When ScInS2 [R-3m] is calculated with HSE06, the calculated band gap is 0.79 eV.